First-principles data

When CoSiV in Pnma (-1% isotropic strain within the (100) plane) is calculated with RPBE, the density of states within about 0.4 eV of the Fermi level is 0.757 states/eV per atom.